When Mg4SiGe in P4/nmm (2 + 2 superlattice) is calculated with r²SCAN, the ρ is 2.578 g/cc, the average nearest-neighbor distance is 2.744 Å, the unit cell dimension a is 4.485 Å, the length of lattice vector c is 12.68 Å, the average distance from Ge to its 8 nearest neighbors is 2.749 Å and the average distance from Si to its 8 nearest neighbors is 2.743 Å.
We ran GGA-PBEsol on HfSn3Se4S4 in R3m (1 + 1 superlattice) and found that its formation energy per atom is -0.60 eV/atom.
We ran LDA on TiSiGe₂ in #115 (superlattice with a 1 + 1 repeat) (remark: doubtful: it includes the strain energy of another functional's geometry) and found that its formation energy per atom is 0.40 eV/atom.
We ran LDA on Lu2Au2SnGe in P3m1 (2 + 2 superlattice) and found that its formation energy per atom is -0.82 eV/atom.